Calculated properties

[spin-polarized r2SCAN+rVV10 on geometries relaxed without spin] TaN(111)/t-HfO2(100)/TaN(111) capacitor (P42/nmc film, Ta-terminated electrodes) under short-circuit boundary conditions, 8-cation-layer film on the polar-phase lattice, indexed pseudocubically, 4-fold axis in the plane parallel to the polar phase's long axis, rock-salt TaN coherently strained to the film, sharp interfaces, monodomain (remark: not checked against measurements; an electrode reconstructed; an electrode reconstructed in the reference capacitor): total energy referenced to the corresponding polar-phase capacitor = 116 meV per formula unit
[PBEsol with a finer k-mesh on r2SCAN+rVV10 geometries] TiN(111)/t-ZrO2(100)/TiN(111) capacitor (P42/nmc film, N-terminated electrodes) under short-circuit boundary conditions, 8-cation-layer film on the polar-phase lattice, indexed pseudocubically, 4-fold axis in the plane parallel to the polar phase's long axis, rock-salt TiN coherently strained to the film, sharp interfaces, monodomain (remark: not checked against measurements; an electrode reconstructed; an electrode reconstructed in the reference capacitor): total energy referenced to the corresponding polar-phase capacitor = 86 meV per formula unit
[PBEsol on r2SCAN+rVV10 geometries] shorted capacitor of monoclinic (P21/c) HfO2 (001) between O-ended RuO2(100) electrodes, 8 cation planes thick, clamped to the polar phase's lattice, twofold axis a along the polar phase's long axis, rutile RuO2 strained to fit the film, single domain (remark: not checked against measurements; an electrode reconstructed; an interface reacted; an energy is sensitive to spin; an electrode reconstructed in the reference capacitor): total energy referenced to the corresponding polar-phase capacitor = -10 meV per formula unit, interfacial and field component of the energy relative to the capacitor with a polar film = 0.42 J m-2